Computed values

the product complex of the gas-phase ligand exchange MoF5 + BH3 → MoHF4 + BH2F, doublet by ωB97X-D3(BJ) => Mo-F distance (bond that the reaction breaks) 2.20 Å, Mo-F Mayer bond order (bond that the reaction breaks) 0.28, B-H distance (bond that the reaction breaks) 4.11 Å, B-H Mayer bond order (bond that the reaction breaks) 0.00, Mo-H distance (bond that the reaction forms) 1.66 Å, Mo-H Mayer bond order (bond that the reaction forms) 0.96
reaction intermediate of MoOF4 + AlH(CH3)2 → MoH(O)F3 + Al(CH3)2F (ligand exchange, gas phase), singlet, with both the reactant and the product bonds by ωB97X-V => Mo-F distance (bond that the reaction breaks) 2.28 Å, Mo-F Mayer bond order (bond that the reaction breaks) 0.23, Al-H distance (bond that the reaction breaks) 1.97 Å, Al-H Mayer bond order (bond that the reaction breaks) 0.19, Mo-H distance (bond that the reaction forms) 1.78 Å, Mo-H Mayer bond order (bond that the reaction forms) 0.73
transition structure for the gas-phase insertion reaction between MoF6 and SiCl2 to give Mo(SiCl2F)F5, singlet PES by ωB97X-D3(BJ) => Mo-F distance (breaking bond) 1.87 Å, Mo-F Mayer bond order (breaking bond) 0.82, Mo-Si distance (forming bond) 3.33 Å, Mo-Si Mayer bond order (forming bond) 0.24, Si-F distance (forming bond) 2.58 Å, Si-F Mayer bond order (forming bond) 0.06
the gas-phase silylation MoO2F2 + SiH2Cl2 → MoO2(SiHCl2)F + HF by ωB97X-D3(BJ) => Mo-F distance (reacting bond in the first reactant) 1.84 Å, Mo-F Mayer bond order (reacting bond in the first reactant) 0.82, Hirshfeld charge on the Mo in the first reactant 1.10 e, H-Si distance (reacting bond in the second reactant) 1.47 Å, H-Si Mayer bond order (reacting bond in the second reactant) 0.94
metathesis reaction MoF6 + AlH3 → MoHF5 + AlH2F in the gas phase by ωB97X-D3(BJ) => Mo-F distance (reacting bond in the first reactant) 1.82 Å, Mo-F Mayer bond order (reacting bond in the first reactant) 0.97, Hirshfeld charge on the Mo in the first reactant 1.15 e, Al-H distance (reacting bond in the second reactant) 1.59 Å, Al-H Mayer bond order (reacting bond in the second reactant) 0.95, Hirshfeld charge on the Al in the second reactant 0.49 e
metathesis reaction MoO2F2 + Si2H6 → MoH(O)2F + SiH3SiH2F in the gas phase by ωB97X-D3(BJ) => Mo-F distance (reacting bond in the first reactant) 1.84 Å, Mo-F Mayer bond order (reacting bond in the first reactant) 0.82, Hirshfeld charge on the Mo in the first reactant 1.10 e, Si-H distance (reacting bond in the second reactant) 1.49 Å, Si-H Mayer bond order (reacting bond in the second reactant) 0.95, Hirshfeld charge on the Si at the reaction site in the second reactant 0.2 e
TS of the ligand exchange MoF6(g) + Si2H6(g) → MoHF5(g) + SiH3SiH2F(g), singlet PES by ωB97X-D3(BJ) => Mo-F distance (breaking bond) 2.03 Å, Mo-F Mayer bond order (breaking bond) 0.51, Si-H distance (breaking bond) 1.63 Å, Si-H Mayer bond order (breaking bond) 0.42, Mo-H distance (forming bond) 1.80 Å, Mo-H Mayer bond order (forming bond) 0.52
an intermediate of the gas-phase ligand exchange MoF6 + BCl3 → MoClF5 + BCl2F, singlet, with both the old and the new bonds by ωB97X-D3(BJ) => Mo-F distance (bond that the reaction breaks) 2.23 Å, Mo-F Mayer bond order (bond that the reaction breaks) 0.32, B-Cl distance (bond that the reaction breaks) 2.01 Å, B-Cl Mayer bond order (bond that the reaction breaks) 0.68, Mo-Cl distance (bond that the reaction forms) 2.50 Å, Mo-Cl Mayer bond order (bond that the reaction forms) 0.78
the reactant complex of the gas-phase abstraction MoF5 + CH3 → MoF4 + CH3F, triplet by ωB97X-D3(BJ) => Mo-F distance (bond that the reaction breaks) 1.81 Å, Mo-F Mayer bond order (bond that the reaction breaks) 0.95, C-F distance (bond that the reaction forms) 2.82 Å, C-F Mayer bond order (bond that the reaction forms) 0.00
reactant complex (RC) for MoOF4 + Si(OH)(NH2)3 → MoO(OSi(NH2)3)F3 + HF in the gas phase, singlet; second reactant: a molecular model of a silanol on nitride; surface modeled: silicon nitride by ωB97X-D3(BJ) => Mo-F distance (bond that the reaction breaks) 1.87 Å, Mo-F Mayer bond order (bond that the reaction breaks) 0.82, H-O distance (bond that the reaction breaks) 0.96 Å, H-O Mayer bond order (bond that the reaction breaks) 0.92, Mo-O distance (bond that the reaction forms) 3.95 Å, Mo-O Mayer bond order (bond that the reaction forms) 0.00
gas-phase reaction MoOF4 + Si(OH)(OSiH3)3 → MoO(OSi(OSiH3)3)F3 + HF, second reactant: a molecular model of a lone silanol; surface modeled: silica by ωB97X-D3(BJ) => Mo-F distance (reacting bond in the first reactant) 1.84 Å, Mo-F Mayer bond order (reacting bond in the first reactant) 0.90, Hirshfeld charge on the Mo in the first reactant 1.13 e, H-O distance (reacting bond in the second reactant) 0.96 Å, H-O Mayer bond order (reacting bond in the second reactant) 0.93
transition state of the gas-phase reaction MoOF4 + cyclo[NHSiH2NHSiH2] → MoO(cyclo[NSiH2NHSiH2])F3 + HF, singlet path; second reactant: a molecular model of a silazane ring of two Si; surface modeled: silicon nitride by ωB97X-V => Mo-F distance (breaking bond) 2.26 Å, Mo-F Mayer bond order (breaking bond) 0.41, H-N distance (breaking bond) 1.30 Å, H-N Mayer bond order (breaking bond) 0.38, Mo-N distance (forming bond) 2.07 Å, Mo-N Mayer bond order (forming bond) 0.76